Crystal  System  Functional  Remark  Result
gaseous WOCl4(py)  name: tetrachlorooxo(pyridine)tungsten  PBE0-D3(BJ)//ωB97X-D3(BJ)  not checked against measurements  vertical ionization potential 9.88 eV; AIE 9.22 eV; EA_v 2.88 eV; electron affinity E(optimized neutral) − E(optimized anion) 3.12 eV; vertical detachment energy of the anion 3.34 eV
gaseous NbCl5(NCMe)  name: (acetonitrile)pentachloroniobium  PBE0-D3(BJ)//ωB97X-D3(BJ)  not checked against measurements  vertical ionization potential 9.81 eV; AIE 9.16 eV; EA_v 2.25 eV; E(neutral) − E(anion) at the optimised anion geometry (weakly bound fragments) 3.75 eV
gaseous BMe3(thf)  name: trimethyl(tetrahydrofuran)boron  r2SCAN-D4//ωB97X-D3(BJ)  not checked against measurements  vertical ionization potential 8.85 eV; AIE 7.71 eV
gaseous Ni(OH)(dmap)  name: (1-dimethylamino-2-propoxo)(hydroxo)nickel  B2GP-PLYP-D3(BJ)//ωB97X-D3(BJ)  not checked against measurements; an electronic state is unsure  vertical ionization potential 8.99 eV
gaseous GaCl2(hmds)  name: (bis(trimethylsilyl)amido)dichlorogallium  ωB97M-V//ωB97X-D3(BJ)  -  vertical ionization potential 9.02 eV
gaseous BMe2(dmp)  name: (3-dimethylaminopropyl)dimethylborane  CCSD(T)//ωB97X-D3(BJ)  not checked against measurements  vertical ionization potential 9.18 eV; AIE 7.90 eV
gaseous BMe2Ph  name: dimethyl(phenyl)borane  CCSD(T)//ωB97X-D3(BJ)  not checked against measurements  vertical ionization potential 9.29 eV; AIE 8.90 eV
gaseous BMe3(PMe3)  name: trimethyl(trimethylphosphine)boron  ωB97M-V//ωB97X-D3(BJ)  not checked against measurements  vertical ionization potential 8.99 eV; AIE 8.13 eV
gaseous NbCl5(NHMe2)  name: pentachloro(dimethylamine)niobium  B2GP-PLYP-D3(BJ)//ωB97X-D3(BJ)  not checked against measurements  vertical ionization potential 10.42 eV; adiabatic IE to a weakly bound cationic complex of fragments 8.88 eV; EA_v 2.38 eV; electron affinity E(optimized neutral) − E(optimized anion) 2.75 eV; vertical detachment energy of the anion 2.94 eV
gaseous HfF4(C2H4)  name: (ethylene)tetrafluorohafnium  CCSD(T)//ωB97X-D3(BJ)  not checked against measurements  vertical ionization potential 11.96 eV; adiabatic IE to a weakly bound cationic complex of fragments 10.38 eV; electron affinity E(optimized neutral) − E(optimized anion) 1.16 eV; vertical detachment energy of the anion 2.61 eV
gaseous AlMe3(PMe3)  name: trimethyl(trimethylphosphine)aluminium  CCSD(T)//ωB97X-D3(BJ)  not checked against measurements  vertical ionization potential 8.89 eV; AIE 7.78 eV
gaseous W(CO)4(NMe3)  name: tetracarbonyl(trimethylamine)tungsten  B2GP-PLYP-D3(BJ)//ωB97X-D3(BJ)  not checked against measurements  vertical ionization potential 7.47 eV; adiabatic ionization energy (rearranged cation) 7.24 eV; EA_v 0.81 eV; electron affinity E(optimized neutral) − E(optimized anion) 1.17 eV; vertical detachment energy of the anion 1.53 eV